First-principles data

Calculations on the (110) surface of Y2Ni2In (P4/mbm) (no spin) with r2SCAN yield a γ_surf of 1.37 J m⁻².

With r2SCAN, we obtain for LiTiSi2O6 clinopyroxene (C2/c) a bulk modulus K of 120 GPa.

With r2SCAN, we obtain for Hf2TaMn3 (P4/mmm) (remark: the magnetic order is undecided) a largest atomic magnetic moment of 2.91 μ_B, a saturation magnetization of 0.26 T, an absolute value of the spin polarization at EF of 60 % and an energy gain of the FM state over the most stable alternative spin configuration of 2 meV per magnetic atom.

Calculations on SrTi(AsO4)2 (C2/m) with HSE06 yield a calculated bandgap of 4.23 eV.